Calculated properties

1. SiCl$_{4}$ adsorbed on GaN(10$\bar{1}$0) carrying a single NH$_{2}$ on every top-layer Ga and a single H on every top-layer N, adsorbed without dissociation, 1.01/nm²: HSE06-D3//r2SCAN+rVV10 (remark: not checked against measurements; at best metastable, as a reacted form is lower in r2SCAN+rVV10) E$_{slab}$+ads − E$_{slab}$ − E$_{ads}$,free -1.40 eV
2. hydroxylated m-ZrO$_{2}$($\bar{1}$11), bridging OH coverage 4.5 nm⁻², HfCl4 adsorbed on a full inhibitor layer of aniline (bound by aniline + OH* → C6H6N* + H2O; 2.3 per nm²), less one molecule per cell,, lateral cell area: 1.33 nm²: HSE06-D3(BJ)//r2SCAN+rVV10 (remark: not checked against measurements; includes a rearrangement of the surface) energy change on adsorption of the intact molecule (negative if bound) -3.28 eV
3. aqueous cleavage of the Si-Si bond of SiH2(OH)-SiH2CH3 (a cluster model of carbon-doped silicon) by water, 3 additional explicit water molecules, pure water, direct pathway without an adduct: DLPNO-CCSD(T)/CBS//B3LYP-D4 plus ωB97M-V/SMD solvation (remark: this method missed its lab check) overall free-energy barrier ΔG‡ (25 °C, largest climb from the reactants or any earlier minimum) 141.1 kJ mol⁻¹, log10(k$_{Eyring}$/s⁻¹) per bond at 25 °C in pure water -11.9
4. a Si dangling bond (backed by two Si and one O) near the interface of HfSiO4 on Si(001), 0.6 Å into the Si from interface 2, the lower (001) face of Si against HfSiO4, total charge 0, reaction: Si-H → bare Si + H in a nearby bond: HISS + transition-state theory with a kT/h prefactor (remark: one path at one site in one model; the products have a lower arrangement; the same calculation in HSE06 missed its lab check) decadic logarithm of the ZPVE-corrected rate constant of the reverse reaction in s⁻¹ at 125 °C 5.8, decadic logarithm of the ZPVE-corrected rate constant of the reverse reaction in s⁻¹ at 400 °C 9.0
5. amorphous In-Ga-Zn oxide (In:Ga:Zn = 1:3:6), O atom (bonded to 1 In, 1 Ga and 2 Zn; 3.47 Å from the defect) at an O vacancy (charge 0; the missing O was bonded to 2 In, 1 Ga and 1 Zn; nearest metals Zn at 1.8 Å, In at 1.8 Å, Ga at 2.3 Å, In at 2.6 Å and Zn at 3.3 Å): LAK on r2SCAN geometries (remark: such values missed their lab check; a learned potential made the glass; it may ionize in a larger cell) ¹⁷O NMR quadrupolar coupling parameter C_Q -2.21 MHz
6. RuCp2 adsorbed on hydroxylated β-Ga2O3(010), with 5.8 terminal OH and 5.8 bridging OH per nm², coverage 0.73 per nm², intact: RPBE-D3//r2SCAN+rVV10 (remark: not checked against measurements) E$_{slab}$+ads − E$_{slab}$ − E$_{ads}$,free -0.81 eV
7. trigonal Te (P3$_{1}$21), Sn on a lattice site: DD-RSH-CAM (remark: a further charge may be stable; this method missed its lab check) max. stable charge state q 0.00 e, lowest stable charge state -2 e
8. bare Ru(0001), RuO4 adsorbed on a full inhibitor layer of HCOOH (bound by HCOOH → CHO2* + ½ H2; 7.6 per nm²), less one molecule per cell,, 1.57 nm² cell, gas at 10 Pa: transition-state theory on optB88-vdW//r2SCAN+rVV10 (remark: not checked against measurements; the inhibitors move aside, over an unknown barrier; with estimated vibrations) log10 of the equilibrium fractional coverage by the intact molecule at 250 °C, ignoring reactions 0.0
9. missing O atom with F added, near the boundary of amorphous Al$_{2}$O$_{3}$ on amorphous In$_{3}$GaZn$_{2}$O$_{8}$, 2.2 angstroms inside the Al$_{2}$O$_{3}$ (amorphous) from interface 1: HISS (remark: one site in one model; a nearby site is lower; a lower state of another sort isn't counted; a lower structure may be missing; not checked against measurements) F binding energy with E$_{F}$ at the valence band edge of a-In$_{3}$GaZn$_{2}$O$_{8}$ (free-atom reference, positive = bound) 2.99 eV, E$_{bind}$ of F (isolated-atom reference, positive = stable against loss of the atom), E$_{F}$ at mid-gap of amorphous In$_{3}$GaZn$_{2}$O$_{8}$ 4.59 eV, E$_{b}$(F) at E$_{F}$ = E$_{C}$ of a-In$_{3}$GaZn$_{2}$O$_{8}$ (vs. free F atom, E$_{b}$ > 0 means bound) 6.18 eV
10. Fd-3m Ge_(1−x)Al_x with x = 0.463% (2.0×10²⁰ substitutional Al atoms per cm³), neutral dopants on a regular lattice, r2SCAN cell of the dopant-free crystal, SOC off, L valley used for the CBM: LAK on r2SCAN geometries (remark: the same calculation in HSE06 missed its lab check) doping-induced increase in optical bandgap 0.272 eV, free-hole optical mass m$_{opt}$ 0.270 m_e, unscreened plasma frequency 1.02 eV
11. alpha-Al$_{2}$O$_{3}$ (R$\bar{3}$c), C at the Al position paired with an Al-site vacancy, charge +2, spin 2, about C1 symmetry, nucleus: Al with 6 O at 1.82 to 2.05 Å, 1.89 Å from the atom with the most spin: r2SCAN on HSE06 geometries (remark: the ground state is unsure) ²⁷Al quadrupolar coupling constant -4.02 MHz, site spin magnetisation (Voronoi-cell integration) -0.007 electrons
12. pristine p(2×2)-reconstructed Si(100) with buckled dimers, C atom (bonded to 3 H and C) of intact adsorbed acetic acid, surface concentration Γ = 0.85 nm⁻²: HSE06 ΔSCF on r2SCAN+rVV10 geometries (remark: not checked against measurements) ΔE$_{B}$(C 1s) relative to C coordinated by 3 H and one C in AcOH gas -2.21 eV
13. one Ta atom on a free-standing trigonal-prismatic (1H) MoSe$_{2}$ monolayer missing one Se atom from its upper face: rev-vdW-DF2 on r2SCAN+rVV10 geometries (remark: the same calculation in r2SCAN+rVV10 missed its lab check) −ΔE$_{ads}$ at the most stable site, relative to the free atom 6.34 eV, energy relative to an adatom on the pristine sheet at its deepest site -4.00 eV
14. rearranged form of bare C54-TiSi2(001), after adsorbing 7.7 H per nm², lateral cell area of 1.57 nm²: r2SCAN+rVV10 (remark: a rebuilt layer, which a real surface needn't reach) Q$_{Bader}$ (mean, before modification) of surface Ti that ends up bonded to 1 added H 1.27 e, mean Bader charge of surface Ti bonded to 1 added H, after modification 1.29 e, ⟨d(Ti–Si)⟩ of the intact back bonds before modification for surface Ti bonded to 1 of the added H atoms 2.618 Å, mean bond distance from surface Ti carrying 1 added H to its back-bonded Si neighbours, intact bonds, after modification 2.698 Å
15. amorphous InGaZnO$_{4}$ with a low mass density of 5.24 g cm⁻³, O atom (bonded to 2 In, 1 Ga and 1 Zn; 3.69 Å from the defect) at interstitial H (charge +1; as a hydroxyl; nearest metals In at 2.6 Å, In at 2.7 Å, Ga at 3.0 Å, Ga at 3.1 Å and Zn at 3.1 Å): r²SCAN (remark: such values missed their lab check; a learned potential made the glass) ¹⁷O NMR quadrupolar coupling parameter C_Q 1.91 MHz, electric field gradient asymmetry parameter 0.60
16. a single Ru adatom on monolayer 1T-SnS2: rev-vdW-DF2 (remark: the same calculation in r2SCAN+rVV10 missed its lab check on metal adatoms; functionals disagree on its spin) adatom binding energy relative to the free atom (negative = bound) -5.659 eV